Computed values

amorphous La2O3, reaction La-O + H2 → La-H + H-O of one molecule with one La-O bond, at one 2.41 Å bond picked as typical, with the attacked La bonded to 7 O, and the leaving O to 3 La at angles of 104° and 122° to the bond; transition-state theory on r2SCAN+rVV10 (remark: not checked against measurements; a learned potential made the glass; other bonds change too; the search is unsure in glasses with a metal; the attacked bond doesn't fully break; includes a lasting rearrangement of the glass; the product is barely a minimum; no tunnelling or back reaction); decadic logarithm of the rate in s⁻¹, normalised per bond, with the dissolved molecules in equilibrium with 1 bar of gas at 400 °C: -1.1; decadic logarithm of the rate in s⁻¹, normalised per bond, with the dissolved molecules in equilibrium with 1 bar of gas at 900 °C: 2.1
tetragonal rutile SnO2, scandium-for-tin substitution (ScSn), charge 0, spin 1/2, about Cs symmetry, nucleus: Sn with 6 O at 2.01 to 2.18 Å, 2.18 Å from the atom with the most spin; hybrid DFT (HSE06) (remark: the isotropic part lacks core polarization); A(¹¹⁹Sn) principal value (smallest in magnitude): 92.0 MHz; intermediate-magnitude principal component of the tin-119 hyperfine interaction: 98.0 MHz; A(¹¹⁹Sn) principal value (largest in magnitude): 112 MHz
diffusion of the pair of substitutional As and a vacancy on Si sites along the Σ5 (310)[001] symmetric tilt grain boundary in fluorite CoSi2; RPBE (remark: not checked against measurements); segregation energy relative to the same defect in bulk CoSi2 (negative = favourable): -1.46 eV
Pd2Si (P-62m, No. 189), molybdenum-for-palladium substitution (MoPd), the lowest of the inequivalent sites; PBEsol on r2SCAN geometries (remark: not checked against measurements); heat of solution of molybdenum (references: bulk Mo and bulk Pd): 1.83 eV
cubic Y2O3, nitrogen–aluminum complex (NO–AlY), charge +2, spin 1/2, on the Y site with 6 O at a mean 2.28 Å, about C1 symmetry; PBEsol on HSE06 geometries; sum of Al atomic spin populations: 0.00 electrons; sum of N atomic spin populations: 0.70 electrons; sum of O atomic spin populations: 0.28 electrons; sum of Y atomic spin populations: 0.01 electrons
SiO2 on Si(110), O atom (bonded to 1 Si at 1.60 Å and 1 P at 1.61 Å with an angle of 146°; bonded to the added P; 2.9 Å into the amorphous SiO2 from the interface) at a Si dangling bond (backed by three O) with P in place of the Si (charge 0; 4.3 Å into the amorphous SiO2 from the interface) in a stack; HSE06 ΔSCF (remark: atoms' shifts narrowly missed their lab check; one small model of the interface); O 1s core-electron binding energy shift (ΔCEBE), zeroed at the interior average of the amorphous SiO2 film without the defect: -0.09 eV
a-InGaZnO (In:Ga:Zn = 2:3:1), O atom (neighbours Ga at 1.85 Å (which has 5 O), In at 2.09 Å (4 O), In at 2.12 Å (6 O); 3.87 Å from the defect) at interstitial H (charge -1; as H on metal; nearest metals Ga at 1.6 Å, In at 2.0 Å, Zn at 3.0 Å, Ga at 3.1 Å and In at 3.5 Å); LAK on r2SCAN geometries (remark: such values missed their lab check; a learned potential made the glass; usually not the lowest form at this charge; includes a lasting rearrangement of the glass); electric quadrupole coupling constant C_Q of the O-17 nucleus: 4.45 MHz; quadrupolar asymmetry parameter ηQ: 0.46
Zn2SnO4 (P4122) doped to 1.5×10²¹ cm⁻³ with Mo on the Zn sublattice (6.25% of sites), periodic array of neutral dopants, site beside 6 O, at the undoped r2SCAN lattice, no spin-orbit coupling; TASK on r2SCAN geometries (remark: not checked against measurements); percentage contribution of molybdenum to the conduction band minimum (CBM): 1.3 %; minority-minus-majority spin splitting of the conduction band minimum (CBM): 0.049 eV
ZrHfO4 (Pc, No. 7), zinc-for-hafnium substitution (ZnHf), net spin 1 μB at charge -1 and 0 μB at charge -2; DD-r2SCAN + one-dimensional multiphonon theory with HSE06 coupling (remark: one charge is never the lowest (negative U); the carrier changes its orbital on the way; the host also self-traps holes; from an extrapolated curve; near or past the s-wave limit, so it only shows fast capture; such values missed their lab check badly, and real capture can be far faster); σp (direct multiphonon, 300 K, q = -2): 8.1e-13 cm²
bilayer of a-HfO2 on top of a-InGa3Zn2O8, O atom (bonded to 1 H at 0.98 Å and 2 Hf at 2.11 to 2.18 Å; bonded to the added H; 5.2 Å into the amorphous HfO2 from the interface) at interstitial H (charge +1; 5.7 Å into the amorphous HfO2 from the interface) in a stack; PBEsol ΔSCF on HSE06 geometries (remark: atoms' shifts narrowly missed their lab check; one small model of the interface; includes a wider rearrangement of the stack); O 1s BE shift vs. the same atom without the defect: 1.50 eV; initial-state term of ΔEB(O 1s) relative to the same atom in the defect-free model: 0.78 eV; contribution of final-state screening to the oxygen 1s XPS shift compared with the same atom without the defect: 0.72 eV
low-density non-crystalline SiO2, reaction Si-O + NH3 → Si-NH2 + H-O of one molecule with one Si-O bond, at the bond with the lowest transition state found; PBE0-D3(BJ) on r2SCAN+rVV10 geometries (remark: barely checked against measurements; the glass is a bond-switching model; probably about 0.2 eV too low, to judge by coupled cluster on molecules); activation barrier ΔE‡ referenced to the molecule's most stable precursor state at the bond: 1.42 eV
polar Pca2₁ phase of Hf0.5Zr0.5O2 with 3.12 cat.% Ge and 3.12 cat.% Ti, stress-free, one quasi-random Hf15Zr15GeTiO64 cell; r2SCAN+rVV10; mean polar displacement of the anions from their fluorite sites: 0.260 Å
NaCl-type AlN with Fe substituting 4.17% of the cations, stress-free, one quasi-random Al46Fe2N48 cell; r2SCAN+rVV10; volume/cation: 16.55 Å^3; total spin magnetic moment per cell, from a ferromagnetic starting configuration: 2 Bohr magnetons
zinc-blende GaAs (F-43m), Ga on As's site, net spin 1 μB at charge -1 and 0 μB at charge -2; hybrid DFT (HSE06); mass-weighted displacement ΔQ between charge states -1 and -2: 2.42 amu^½ Å; max. atomic displacement, -1/-2: 0.11 Å
the product complex of the gas-phase ligand exchange SnCl2 + Ga(CH3)3 → Sn(CH3)Cl + Ga(CH3)2Cl, singlet; r2SCAN-D4//ωB97X-D3(BJ) (remark: not checked against measurements); H_rel (298 K, separated reactants as zero): -108.3 kJ/mol
diamond cubic Si (Fd-3m), Se on Si's site next to Te on Si's site, net spin 1 μB at charge +1 and 0 μB at charge 0; DD-r2SCAN (remark: depends on the cell's size; such values missed their lab check); vertical transition energy for radiative electron capture, initial charge state +1: 0.13 eV; vertical photoionization energy for electron emission from charge state 0: 0.16 eV; vertical emission energy for radiative capture of a hole by the defect in charge state 0: 0.99 eV; vertical excitation energy from the VBM to the defect level, initial charge state +1: 1.02 eV
amorphous In-Zn oxide (In:Zn = 1:1), Zn atom (bonded to 4 O; 3.65 Å from the defect) at an O vacancy holding one H (charge -1; as H on metal; the missing O was bonded to 1 In and 2 Zn; nearest metals Zn at 1.7 Å, Zn at 1.9 Å, In at 2.1 Å, Zn at 3.3 Å and Zn at 3.5 Å); LAK on r2SCAN geometries (remark: such values missed their lab check; a learned potential made the glass; it may ionize in a larger cell; metals trap two of the electrons, and in HSE06 such forms are almost never as stable as charge +1); electric quadrupole interaction constant C_Q(⁶⁷Zn): 27.7 MHz
zinc-blende ZnSe (F-43m), Ti on Zn's site, net spin 0 μB at charge +2 and 1 μB at charge +1; HISS + one-dimensional multiphonon theory with HSE06 coupling (remark: other routes probably dominate; such values missed their lab check badly, and real capture can be far faster); σp (direct multiphonon, 300 K, q = +1): 1.1e-23 cm²
CuBe (Pm-3m); DFT (r2SCAN); Bader net atomic charge on Cu with 8 Be and 6 Cu nearest neighbours: -1.41 e; Bader net atomic charge on Be with 8 Cu and 6 Be nearest neighbours: 1.41 e
an O vacancy near the interface of Al2O3 on As-terminated In0.5Ga0.5As(001), 3.0 Å into the amorphous Al2O3 from interface 2, the lower As-terminated (001) face of In0.5Ga0.5As against Al2O3, at a site bonded to 3 Al, Fermi level at the VBM of In0.5Ga0.5As, against O2 molecules; DFT (r2SCAN) (remark: one site in one model; includes a wider rearrangement of the stack; not checked against measurements); defect formation energy in charge state 0: 6.86 eV
a-InGaZnO (In:Ga:Zn = 5:1:3), O atom (bonded to 2 In and 1 Zn; 3.88 Å from the defect) at interstitial H (charge -1; as a hydroxyl; nearest metals In at 2.5 Å, In at 2.5 Å, Zn at 2.5 Å, In at 2.6 Å and In at 2.7 Å); DFT (r2SCAN) (remark: not checked against measurements; a learned potential made the glass; it may ionize in a larger cell; metals trap two of the electrons, and in HSE06 such forms are almost never as stable as charge +1; includes a lasting rearrangement of the glass; without the cell's charged background, about 0.2 eV higher per unit of positive charge; with the core hole its sign may differ); initial-state O 1s core-level shift (CLS) from the mean O binding energy in the defect-free film: -0.34 eV; initial-state ΔBE(O 1s) vs. the same atom without the defect: -0.23 eV
isolated Ni adatom on Pt(111) under 3% biaxial tensile strain; RPBE (remark: the same calculation in r2SCAN+rVV10 missed its lab check on metal adatoms; the program warned about an electronic state); atomic adsorption energy with respect to the isolated atom (negative means binding): -3.550 eV
a Si dangling bond (backed by two Si and one O) near the interface of Al2O3 on Si(001), 0.6 Å into the Si from interface 2, the lower (001) face of Si against Al2O3, total charge 0, reaction: Si• + HF → Si-F + H; DFT (r2SCAN) (remark: one path at one site in one model; the released atom ends up bonded, not free; an end point may not be fully relaxed; more than one step, with one saddle converged; not checked against measurements); reverse activation energy: 1.87 eV
freestanding ZrO2 membrane with (101) faces and 6 cation layers, derived from the tetragonal P42/nmc polymorph, indexed on a 3.6 × 3.6 × 5.2 Å cell, with 2 H2O taken up on each face, doped with 1 Si for Zr per 45 Å² cell, dopants in the second cation layer; PBEsol on r2SCAN+rVV10 geometries (remark: not checked against measurements; sensitive to the arrangement of H); change in E_vac(dopant side) − E_vac(far side) due to doping: 0.28 eV
the aqueous cleavage of the Si-N bond of Si(NHSiH3)(OH)2-NHSiH3 (a cluster model of silicon nitride) by two HF, 3 further explicit waters, etchant at 1 mol/L, its parts already together, associative path; PBE0-D3(BJ)/SMD//B3LYP-D4 (remark: this method missed its lab check); reactant-complex free energy at 25 °C, referenced to the free reactants: 11.5 kJ/mol; free energy of the Si–F bond-forming transition state TS1 relative to the isolated reactants at 25 °C: 49.1 kJ/mol; Gibbs energy change from the separated reactants to the first intermediate (adduct) at 25 °C: -0.7 kJ/mol; free energy of intermediate 2 (an adduct) with respect to the isolated reactants at 25 °C: -1.8 kJ/mol; Gibbs free energy change ΔG on going from the separated reactants to the second TS (Si–N scission) at 25 °C: 4.7 kJ/mol; relative free energy of the product complex (PC) at 25 °C, with the sum of the isolated reactants set to zero: -41.0 kJ/mol
H2* → 2 H* on CH2CHCH2-precovered Ir(211) (1.8 CH2CHCH2/nm²), 1.09 nm² cell; r2SCAN+rVV10//rev-vdW-DF2 (remark: the same calculation in rev-vdW-DF2 missed its lab check on clean surfaces' barriers; the saddle is mainly another motion than the bond's breaking); reverse barrier referenced to the products adsorbed separately: 1.80 eV; Ea,app (from the gas-phase reactant): 0.05 eV
reaction in which peracetic acid oxidizes the Si–Ge bond of the SiGe model cluster Si(OH)3–Ge(GeH3)3 in water, 3 further explicit waters, etchant at 1 mol/L, multistep oxidation; ωB97M-V/SMD//B3LYP-D4 (remark: this method missed its lab check; the change with temperature is unreliable; ωB97M-V's barriers for Ge and SiGe are far above those from measured etch rates); Gibbs free energy barrier at 80 °C (largest rise from the reactants or any preceding minimum): 80.4 kJ/mol; log10 k (Eyring, per bond, k in s⁻¹, 80 °C, 1 M etchant): 1.0
an extra O atom in amorphous W39Si23N38, in one cell, at the highest saddle of the easiest endless path, with nearby atoms Si 1.70, Si 1.81, N 2.34 Å away, without zero-point energy; DFT (r2SCAN) (remark: not checked against measurements; for H in metallic glasses such barriers are mostly above the measured ones; a learned potential made the glass); Ea per atom for permeation from triplet O2(g): -0.51 eV
the reaction (CH3)2NNH2* → N(CH3)2* + NH2* on Rh(111) precovered with 7.9 NH per nm², 1.01 nm² cell; RPBE//rev-vdW-DF2 (remark: the layer rearranges into a higher form than its reference, and a lower one may exist); barrier height from the adsorbed reactant to the transition state: 2.42 eV; Ea,app (from the gas-phase reactant): 2.45 eV
Hf0.5Zr0.5O2, tetragonal, S.G. P42/nmc, cation sites 3.12% La and 3.12% P, stress-free, one quasi-random Hf15Zr15LaPO64 cell; DFT (r2SCAN) (remark: the same calculation in r2SCAN+rVV10 missed its lab check; the tetragonal cell is distorted, and is tetragonal only on average; linear only in small fields); mean static dielectric constant at fixed strain: 43.1; lowest principal low-frequency permittivity at constant strain, electronic plus ionic: 22.0; median principal value of the static relative permittivity tensor, constant strain: 51.6; maximum principal value of the clamped static dielectric tensor (constant strain): 55.8
β-phase Si3N4 (0001) surface with areal densities of 6.0 NH2/nm² and 6.0 NH/nm², band of the antisymmetric N-H stretch of weakly hydrogen-bonded NH2 bonded to Hf and Si (one mode per cell) at the reacting site after the step N-H* + HfCl4 → N-HfCl3* + HCl, 1.5 nm² cell; DFT-PBEsol (remark: not checked against measurements; the product may have lower forms); IR intensity per cell from the dynamic dipole normal to the surface: 13 km/mol
w-AlN, titanium–silicon complex (TiAl–SiAl), charge -1, C1 symmetry; HSE06 at r2SCAN's lattice; d_min(Si–N) at the defect: 1.682 Å